Calculated properties

Task: estimate the ωB97M-V/SMD//B3LYP-D4 result for H3PO4 attack on a Ti(OH)2F-OTi(OH)3 cluster representing TiO2 with Ti–O bond rupture in aqueous medium (3 further explicit waters, etchant at 1 mol/L, a path on which the metal first binds the new group) (remark: this method missed its lab check; no saddle was found, so a constrained structure stands in for it; includes the metal's uptake of water; the metal may hold too few waters; forms with a further bridge, which can be much lower, were left out).
Answer: TS3 free energy vs. free reactants (Ti-O bond rupture, 25 °C) 16.3 kJ mol⁻¹

Task: estimate the r2SCAN-D4/SMD//B3LYP-D4 result for the aqueous cleavage of the Si-O bond of SiF3-OSiH3 (a cluster model of SiO2) by water (helped by HF) (3 further explicit waters, etchant at 1 mol/L, associative path) (remark: this method missed its lab check; in ωB97M-V/SMD it lies below a neighboring minimum, so is no barrier from that side).
Answer: Gibbs free energy of TS3 (2 H transfers) relative to the separated reactants at 25 °C 23.2 kJ mol⁻¹

Task: estimate the LC-ωPBE-D3(BJ)/SMD//B3LYP-D4 result for the aqueous cleavage of the Ge-H bond of GeH(GeH3)2-H (a cluster model of germanium) by water (helped by ethylenediamine) (3 further explicit waters, etchant at 1 mol/L, associative path) (remark: this method missed its lab check; in ωB97M-V/SMD it lies below a neighboring minimum, so is no barrier from that side).
Answer: free energy of the H-transfer transition state TS3 relative to the isolated reactants at 25 °C 133.5 kJ mol⁻¹

Q: What does ωB97M-V/SMD//B3LYP-D4 give for HF attack on a GaCl2(H2O)-AsH2 cluster representing GaAs with Ga–As bond rupture in aqueous medium (3 further explicit waters, etchant at 1 mol/L, a path on which the metal first binds the new group) (remark: this method missed its lab check; in ωB97M-V/SMD it lies below a neighboring minimum, so is no barrier from that side; includes the metal's uptake of water; the metal may hold too few waters)?
A: The TS3 free energy vs. free reactants (Ga-As bond rupture, 25 °C) is 6.0 kJ mol⁻¹.

Task: estimate the ωB97M-V/C-PCM//B3LYP-D4 result for the Si-N bond-breaking step for H-rich SiN_x:H or polysilazane (cluster model SiH2(NH2)-NHSiH3) reacting with HF in water (3 further explicit waters, etchant at 1 mol/L, associative path) (remark: this method missed its lab check; in ωB97M-V/SMD it lies below a neighboring minimum, so is no barrier from that side).
Answer: TS3 free energy vs. free reactants (Si-N bond rupture, 25 °C) -39.1 kJ mol⁻¹

Task: estimate the ωB97M-V/SMD//B3LYP-D4 result for the H3O⁺-assisted cleavage of the Si–N bond of Si(NH2)(OH)2-NHSiH3 (a Si3N4 model cluster) by HF in water (3 further explicit waters, etchant at 1 mol/L, its parts already together, associative path) (remark: this method missed its lab check; no saddle was found, so a constrained structure stands in for it).
Answer: TS3 free energy vs. free reactants (Si-N bond rupture, 25 °C) -55.2 kJ mol⁻¹

Q: What does PBE0-D3(BJ)/SMD//B3LYP-D4 give for the aqueous oxidation of the Si-Si bond of SiHF2-SiH3 (a cluster model of silicon) by HO2⁻ (3 further explicit waters, etchant at 1 mol/L, multistep oxidation) (remark: this method missed its lab check; the vibrations don't confirm a saddle)?
A: The Gibbs energy of the third transition state relative to the separated reactants (Si-O forms and Si-O breaks, 25 °C) is 19.0 kJ/mol.

Q: What does r2SCAN-D4/SMD//B3LYP-D4 give for Si–Si scission by HF(aq) at Si(OH)F-Si in a Si(100) cluster model (edge site, H-terminated Si10 cage) (3 further explicit waters, etchant at 1 mol/L, associative path) (remark: this method missed its lab check; in ωB97M-V/SMD it lies below a neighboring minimum, so is no barrier from that side)?
A: The Gibbs free energy of TS3 (2 H transfers) relative to the separated reactants at 25 °C is 26.7 kJ mol⁻¹.

Q: What does r2SCAN-D4/SMD//B3LYP-D4 give for the aqueous cleavage of the Ge-Si bond of Ge(OSiH3)2(SiH3)-SiH3 (a cluster model of SiGe under its native oxide) by F⁻ (3 further explicit waters, etchant at 1 mol/L, associative path) (remark: this method missed its lab check; in ωB97M-V/SMD it lies below a neighboring minimum, so is no barrier from that side)?
A: The free energy of the H-transfer transition state TS3 relative to the isolated reactants at 25 °C is 109.5 kJ mol⁻¹.

Q: What does ωB97M-V/C-PCM//B3LYP-D4 give for the aqueous cleavage of the Si-O bond of SiF3-OSi(OSiH3)3 (a cluster model of SiO2) by HF with H3O⁺ (3 further explicit waters, etchant at 1 mol/L, its parts already together, associative path) (remark: this method missed its lab check; in ωB97M-V/SMD it lies below a neighboring minimum, so is no barrier from that side)?
A: The free energy of the H-transfer transition state TS3 relative to the isolated reactants at 25 °C is 48.9 kJ mol⁻¹.

Q: What does ωB97M-V/SMD//B3LYP-D4 give for hydrolytic Si–N scission by liquid H2O in a Si(NH2)(OH)2-NHSiH3 cluster representing silicon nitride (3 further explicit waters, in pure water, associative path) (remark: this method missed its lab check; in ωB97M-V/SMD it lies below a neighboring minimum, so is no barrier from that side)?
A: The free energy of the H-transfer transition state TS3 relative to the isolated reactants at 25 °C is 28.6 kJ mol⁻¹ and the ΔG‡ of TS4 (Si–N bond scission) measured from the separated reactants at 25 °C is 16.2 kJ mol⁻¹.

Q: What does LC-ωPBE-D3(BJ)/SMD//B3LYP-D4 give for the breaking of the Si-N bond by HF2⁻(aq) in SiN_x modeled as the cluster Si(OH)F2-NHSiH3 (3 further explicit waters, etchant at 1 mol/L, associative path) (remark: this method missed its lab check; no saddle was found, so a constrained structure stands in for it; in ωB97M-V/SMD it lies below a neighboring minimum, so is no barrier from that side)?
A: The TS3 free energy vs. free reactants (Si-N bond rupture, 25 °C) is -1.5 kJ mol⁻¹.

Task: estimate the PBE0-D3(BJ)/SMD//B3LYP-D4 result for the H3PO4-promoted aqueous-phase hydrolysis of the Si-O linkage in the Si(OSiH3)2Cl-OSiH3 cluster representing SiO2 (3 further explicit waters, etchant at 1 mol/L, associative path) (remark: this method missed its lab check; in ωB97M-V/SMD it lies below a neighboring minimum, so is no barrier from that side).
Answer: Gibbs free energy of TS3 (2 H transfers) relative to the separated reactants at 25 °C 57.8 kJ mol⁻¹ and ΔG‡ of TS4 (Si–O bond scission) measured from the separated reactants at 25 °C 59.9 kJ mol⁻¹

Q: What does r2SCAN-D4/SMD//B3LYP-D4 give for Si–N bond cleavage in Si(CH2SiH3)(OH)2-NHSiH3 (a cluster model of SiCN) by F⁻ in aqueous solution (3 further explicit waters, etchant at 1 mol/L, associative path) (remark: this method missed its lab check; in ωB97M-V/SMD it lies below a neighboring minimum, so is no barrier from that side)?
A: The Gibbs energy of the third activated complex (breaking of the Si-N bond and transfer of H) minus that of the separated reactants at 25 °C is 49.5 kJ mol⁻¹.

Q: What does LC-ωPBE-D3(BJ)/SMD//B3LYP-D4 give for the rupture of the Si–N bond of Si(NHSiH3)2(OH)-NHSiH3 (a molecular model of silicon nitride) by the OH⁻ anion together with the N(CH3)4⁺ cation in water (3 further explicit waters, etchant at 1 mol/L, its parts already together, associative path) (remark: this method missed its lab check; in ωB97M-V/SMD it lies below a neighboring minimum, so is no barrier from that side)?
A: The TS3 free energy vs. free reactants (Si-N bond rupture, 25 °C) is 44.8 kJ mol⁻¹.

Q: What does ωB97M-V/C-PCM//B3LYP-D4 give for the breaking of the Si-N bond by OH⁻(aq) in SiN_x modeled as the cluster Si(OH)2F-NHSiH3 (3 further explicit waters, etchant at 1 mol/L, associative path) (remark: this method missed its lab check; in ωB97M-V/SMD it lies below a neighboring minimum, so is no barrier from that side)?
A: The free energy of the H-transfer transition state TS3 relative to the isolated reactants at 25 °C is 14.5 kJ mol⁻¹.